DFT results

Fm-3m Ag(111) on Pca21 ZrO2(210) was studied in r2SCAN+rVV10 (remark: this method failed a lab check: work of separation), where its interfacial work of separation equals 0.84 J m-2.
Within r2SCAN+rVV10, CoSi(100)/PbS(100) (remark: this method failed a lab check: work of separation) is found to have an interfacial work of separation of 1.45 J m-2.